Computed values

## atomic H adsorbed on α-cristobalite SiO2(101) with 4.9 OCH3 per nm², coverage 0.61 per nm², reacted: CH4 (with CH3 from the surface, unbound)
rev-vdW-DF2//r2SCAN+rVV10 results
remark: not checked against measurements; other products may be lower
reactive adsorption energy from the gas (negative if exothermic): -1.69 eV

## CF3COOH adsorption on OH- and H-covered Si(100)-2×1, one OH and one H per dimer, all OH on the same side of the row, coverage 0.85 per nm², reacted: 1 of its O on 1 Si, 1 of its C on 1 Si, inserted into a surface bond, and in the surface 1 Si-Si bond opened
rev-vdW-DF2//r2SCAN+rVV10 results
remark: not checked against measurements; other products may be lower
reactive adsorption energy from the gas (negative if exothermic): -1.26 eV